Computed values

| formula | space group | system | method | result |
|---|---|---|---|---|
| orthorhombic In<sub>4</sub>Al<sub>2</sub>P<sub>3</sub>As<sub>3</sub> | #25 | (001) biaxial strain, ε<sub>∥</sub> = -3%, ε<sub>⊥</sub> = 0 | GGA-PBE | energy relative to the unstrained cell 21.21 meV/atom; mean in-plane stress, positive in tension -4.671 GPa |
| GeS<sub>2</sub> | - | freestanding sheet, +0.8% equibiaxial in-plane strain | GGA-PBEsol | energy relative to the unstrained cell 1.125 meV/atom; mean in-plane stress, positive in tension 0.588 N/m |
| defect chalcopyrite ZnIn<sub>2</sub>Te<sub>4</sub> | - | -1.6% isotropic strain within the (001) plane | PBE+D3 | energy relative to the unstrained cell 2.441 meV/atom; mean in-plane stress, positive in tension -0.751 GPa |
| LaBrCl2 | Pm | -1.5% uniaxial strain along [100] | GGA-PBE | energy relative to the unstrained cell 0.605 meV/atom; uniaxial stress, positive in tension -0.449 GPa |